Computed values

Compound; Space group; Case; Method; Remark; Result
(101) face of alpha-cristobalite SiO2 carrying 4.9 hydroxyls per square nanometre as single silanols; -; "Ni atom (in C5H5Ni; bonded to 5 C, and to O of the surface) of the adsorbed product of the step O-H* + NiCp2 → O-Ni(C5H5)* + CpH, surface coverage 0.61 nm⁻²"; PBEsol ΔSCF on r2SCAN+rVV10 geometries; "not checked against measurements; the product may have lower forms; less sure, as electrons probably drifted into a level that the hole pulls down; about the mean of a spin-split line; functionals disagree widely; less sure for a transition metal in a compound"; XPS chemical shift of Ni 2p3/2 vs. Ni bonded to 4 C in Ni(CO)4(g) -1.52 eV
amorphous In-Ga-Zn oxide (In:Ga:Zn = 1:3:6); -; "O atom (bonded to 1 In, 1 Ga and 1 Zn; 2.50 Å from the defect) at interstitial H (charge +1; as a hydroxyl; nearest metals Zn at 2.5 Å, Zn at 2.5 Å, Zn at 2.6 Å, Ga at 3.1 Å and In at 3.6 Å)"; HSE06 on r2SCAN geometries; "such values missed their lab check; a learned potential made the glass; includes a lasting rearrangement of the glass; the sign means little, as η is near 1"; ¹⁷O NMR quadrupolar coupling parameter C_Q 2.84 MHz
bare Re(0001) surface; -; ordered monolayer of the thiol C18H38S (R-SH → RS* + ½ H2, R = octadecyl), molecular coverage 5.08 nm⁻², 1 per periodic cell; optB88-vdW on rev-vdW-DF2 geometries; "this kind of calculation missed its lab check; such changes were mostly too negative; noisy by about 0.05 eV"; work function difference (coated minus uncoated) -1.72 eV
amorphous oxide of Ga and Zn in the atomic ratio 5:1; -; "O atom (bonded to 2 Ga and 1 Zn; 3.24 Å from the defect) at an O vacancy holding one H (charge -1; as H on metal; the missing O was bonded to 3 Ga; nearest metals Ga at 1.6 Å, Ga at 2.1 Å, Ga at 2.2 Å, Zn at 3.2 Å and Ga at 3.6 Å)"; DFT-r2SCAN; "such values missed their lab check; a learned potential made the glass; metals trap two of the electrons"; "¹⁷O NMR quadrupolar coupling parameter C_Q 5.93 MHz; electric field gradient asymmetry parameter 0.45"
clean (100) surface of TiN; -; "surface N atom (bonded to 5 Ti, and to Zr of the adsorbate; 0.1 Å above the adsorbate-free surface's top heavy atom) beside the adsorbed product of the step Zr(NMe2)4 → Zr(NMe2)3* + NMe2*, surface coverage 0.86 nm⁻²"; r2SCAN ΔSCF on r2SCAN+rVV10 geometries; "its lab check passed, but had no case like this; the program warned about the relaxation's electronic state; the product may have lower forms"; "N 1s BE (vs. E_F, one-point calibration to experiment) 397.46 eV; N 1s core-level shift with respect to the substrate line 0.24 eV; N 1s BE shift from the substrate line (initial-state part only) 0.23 eV; relaxation contribution to the N 1s chemical shift with respect to the substrate peak 0.01 eV"
SiH2I2* → SiH2I* + I* on CoSi2(111), Si-terminated, 0.7 iPr-DAD nm⁻² precoverage; -; 1.49 nm² cell, iPr-dad: 1,4-diisopropyl-1,4-diazabutadiene; RPBE//rev-vdW-DF2; DFT didn't follow the whole path; "E_a,rev (from separately adsorbed products) 1.95 eV; transition-state energy referenced to the vapor-phase reactant 1.07 eV"
hexagonal lanthanum oxide; -; cobalt incorporated on the lanthanum sublattice, total spin moment of 5 μB in the +1 charge state and 4 μB in the 0 charge state; HISS; such values missed their lab check; PL FWHM (0 K, electron capture, initial charge +1) 0.53 eV
rutile titanium dioxide; P42/mnm; copper incorporated on the titanium sublattice, total spin moment of 3 μB in the 0 charge state and 2 μB in the -1 charge state; DD-r2SCAN; "the same atoms are lower as another defect; depends on the cell's size; such values missed their lab check"; E_em^vert (e⁻ capture, initial q = 0) 1.82 eV
amorphous oxide of In and Ga in the atomic ratio 1:1; -; "Ga atom (bonded to 5 O; 3.47 Å from the defect) at an O vacancy holding one H (charge -1; as H on metal; the missing O was bonded to 2 In and 2 Ga; nearest metals Ga at 2.3 Å, In at 2.3 Å, Ga at 2.5 Å, In at 2.7 Å and Ga at 2.8 Å)"; DFT-r2SCAN; "such values missed their lab check; a learned potential made the glass; it may ionize in a larger cell; metals trap two of the electrons, and in HSE06 such forms are almost never as stable as charge +1"; "⁷¹Ga quadrupole coupling C_Q (eQV_zz/h) -8.4 MHz; electric field gradient asymmetry parameter 0.25"
the aqueous cleavage of the Hf-N bond of HfF3-NHHf(OH)3 (a cluster model of the oxidised surface of a nitride of Hf) by OH⁻; -; 3 further explicit waters, etchant at 1 mol/L, hydrolysis; PBE0-D3(BJ)/SMD//B3LYP-D4; "this method missed its lab check; the metal has fewer neighbors than in many solids, so may react far more easily than its film; the metal may hold too few waters; ωB97M-V's barriers on metals are below measured ones; forms with a further bridge, which can be much lower, were left out"; "free energy of activation ΔG_act (25 °C, max. rise from reactants or any prior minimum) 79.9 kJ mol⁻¹; base-10 logarithm of the per-bond Eyring rate in s⁻¹ at 25 °C and an etchant concentration of 1 mol L⁻¹ -1.2"
ZrN (zirconium nitride); Fm-3m; stretched along [111] with all other stress components relaxed to a constant 2 GPa hydrostatic tension, stress and strain in excess of their hydrostatic values; DFT-PBEsol; -; "σ_true (tension, ε = 1%) 3.19 GPa; σ_true (tension, ε = 2.5%) 7.99 GPa; σ_true (tension, ε = 5%) 15.9 GPa; σ_true (tension, ε = 7.5%) 23.8 GPa; σ_true (tension, ε = 10%) 31.6 GPa; σ_true (tension, ε = 12.5%) 39.1 GPa"
c-silicon; -; antimony–silicon defect pair (Sb_{Si}–Si_{i}), net spin moment: 0 μB for charge +3, 1 μB for charge +2, metastable defect configuration for charge +2; DFT-HSE06; the pair isn't bound at some charges; "mass-weighted displacement ΔQ between charge states +3 and +2 2.66 amu^½ Å; max. atomic displacement, +3/+2 0.44 Å"